With r²SCAN, we obtain for InGaAlP3 (Cm) (-3% [010] uniaxial strain) an orientationally averaged effective hole mass (harmonic average) of 0.286 m₀, a strain-induced change in total energy of 8.143 meV/atom and a uniaxial tensile stress (negative in compression) of -3.984 GPa.
With r²SCAN, we obtain for Zn2Cd4SeTe5 (Pmm2) (ε_biax = +1.6% in the (010) plane) an orientationally averaged effective hole mass (harmonic average) of 0.219 m₀, a strain-induced change in total energy of 3.603 meV/atom and a direction-averaged in-plane stress σip (positive for tension) of 1.231 GPa.
With PBE, we obtain for matlockite (PbFCl) (P4/nmm) (+3% biaxial strain parallel to (001), zero out-of-plane strain) an orientationally averaged effective hole mass (harmonic average) of 1.437 m₀, a strain-induced change in total energy of 11.17 meV/atom and a direction-averaged in-plane stress σip (positive for tension) of 2.946 GPa.
With BLYP, we obtain for BaAl2SnO6 (R3) an orientationally averaged effective hole mass (harmonic average) of 1.399 m₀.